Simulation summary

We ran MACE-MPA-0 (machine-learned potential) on the (001) GeO2 surface (space group C2/m, no. 12) (film thickness 6.0 Å) and found that its surface energy is 0.53 J/m².
When the (10-10) surface of Ti3Co2Al3 (space group P-62m) (17.4 Å film) is calculated with DFT-HSE06 (remark: doubtful: it includes the strain energy of another functional's geometry), the surface energy is 2.63 J/m².
When the (010) Al2GaPAs2 surface (space group Imm2, no. 44) (film thickness 11.9 Å) is calculated with DFT-PBEsol, the surface energy is 0.84 J/m².
We ran DFT-r2SCAN on the (0001) surface of BiAs3 (space group R-3m) (3.7 Å film) and found that its surface energy is 0.11 J/m².
When the (11-20) AuCuSn2 surface (space group R-3, no. 148) (film thickness 3.7 Å) is calculated with DFT-HSE06 (remark: doubtful: it includes the strain energy of another functional's geometry), the surface energy is 0.56 J/m².
We ran DFT-HSE06 on the (10-10) Mg4IrRh3 surface (space group R-3m, no. 166) (film thickness 3.8 Å) (remark: doubtful: it includes the strain energy of another functional's geometry) and found that its surface energy is 1.74 J/m².
When the (100) V5Ru2Fe surface (space group I4/mmm, no. 139) (film thickness 10.3 Å) is calculated with DFT-r2SCAN, the surface energy is 2.98 J/m².
When the (11-20) Ga4AlP3As2 surface (space group R3m, no. 160) (film thickness 3.9 Å) is calculated with TM (remark: doubtful: it includes the strain energy of another functional's geometry), the surface energy is 0.68 J/m².
We ran DFT-r2SCAN on the (100) FeRh2Ge surface (space group I4/mmm, no. 139) (film thickness 5.9 Å) and found that its surface energy is 1.93 J/m².
We ran HSE12s on the (001) PoSe3 surface (space group Im-3m, no. 229) (film thickness 14.7 Å) (remark: doubtful: it includes the strain energy of another functional's geometry) and found that its surface energy is 0.10 J/m².
When the (11-20) CsScCdCl6 surface (space group P312, no. 149) (film thickness 10.0 Å) is calculated with DFT-r2SCAN, the surface energy is 0.22 J/m².
We ran MS1 on the (110) surface of VWMoRu (space group F-43m) (4.3 Å film) (remark: doubtful: it includes the strain energy of another functional's geometry) and found that its surface energy is 2.85 J/m².
When the (11-20) BaZnAl2 surface (space group R-3m, no. 166) (film thickness 6.5 Å) is calculated with PET-MAD-S 1.6 (machine-learned potential), the surface energy is 0.70 J/m².
We ran DFT-r2SCAN on the (101) Ti4WGe3 surface (space group I4/mcm, no. 140) (film thickness 4.5 Å) and found that its surface energy is 1.93 J/m².
When the (010) antipolar orthorhombic ZrO2 surface (film thickness 5.0 Å) is calculated with DFT-PBEsol, the surface energy is 1.59 J/m². When ZrO2 (phase not stated) is measured, the mean surface energy is 0.6 J/m².
We ran PET-OMat-S (machine-learned potential) on the (010) PdTeSe surface (space group P2_1/m, no. 11) (film thickness 7.8 Å) and found that its surface energy is 0.57 J/m².
When the (010) surface of ZrGeO4 (space group P21/c) (7.0 Å film) is calculated with rigid-ion Morse (force field), the surface energy is 2.21 J/m².
When the (11-20) 2H-AlP surface (film thickness 11.6 Å) is calculated with DFT-PBEsol, the surface energy is 0.90 J/m².
We ran PET-MAD-S 1.6+D3(BJ) (machine-learned potential) on the (110) AgBSe2 surface (space group I-42d, no. 122) (film thickness 8.0 Å) and found that its surface energy is 0.36 J/m².
When the (110) Co5Ga4Al surface (space group P4/mmm, no. 123) (film thickness 8.0 Å) is calculated with PET-OMat-S (machine-learned potential), the surface energy is 1.48 J/m².
When the (110) Rh4PdGa5 surface (space group P4/mmm, no. 123) (film thickness 8.4 Å) is calculated with DFT-r2SCAN (remark: doubtful: it includes the strain energy of another functional's geometry), the surface energy is 1.29 J/m².
When the (100) Pu2Ni2Sn surface (space group P4/mbm, no. 127) (film thickness 10.5 Å) is calculated with DFT (LDA) (remark: not the ground state; doubtful: it includes the strain energy of another functional's geometry), the surface energy is 1.63 J/m².
We ran r2SCAN+SOC on the (010) YCuSTe surface (space group P2_1/c, no. 14) (film thickness 11.0 Å) (remark: doubtful: it includes the strain energy of another functional's geometry) and found that its surface energy is 0.82 J/m².
When the (100) CdZn2O3 surface (space group I-4m2, no. 119) (film thickness 6.6 Å) is calculated with PET-OMat-S+D3(BJ) (machine-learned potential), the surface energy is 1.08 J/m².
We ran SevenNet-0 (machine-learned potential) on the (10-10) Ti2SnO6 surface (space group P-31m, no. 162) (film thickness 13.0 Å) and found that its surface energy is 1.39 J/m².
We ran MACE-MPA-0 (machine-learned potential) on the (100) LaTiPt2Zn surface (space group I-4m2, no. 119) (film thickness 6.0 Å) and found that its surface energy is 1.24 J/m².
When the (010) BaSnS3 surface (space group Pnma, no. 62) (film thickness 5.9 Å) is calculated with DFT-r2SCAN, the surface energy is 0.46 J/m².
We ran optB88-vdW on the (110) surface of Ca4AuZn (space group P4/mmm) (10.3 Å film) (remark: doubtful: it includes the strain energy of another functional's geometry) and found that its surface energy is 0.68 J/m².
When the (010) Ta3Al surface (space group Cmcm, no. 63) (film thickness 9.5 Å) is calculated with DFT-r2SCAN, the surface energy is 2.73 J/m².
When the (010) surface of In3Ga2As3Sb2 (space group Imm2) (4.3 Å film) is calculated with DFT-r2SCAN, the surface energy is 0.44 J/m².
We ran DFT-HSE06 on the (10-10) Hf3IrAl3Si2 surface (space group P-62m, no. 189) (film thickness 17.0 Å) (remark: doubtful: it includes the strain energy of another functional's geometry) and found that its surface energy is 1.53 J/m².
We ran DFT-PBEsol on the (010) Pb4SSeTe2 surface (space group C2/m, no. 12) (film thickness 11.0 Å) and found that its surface energy is 0.46 J/m².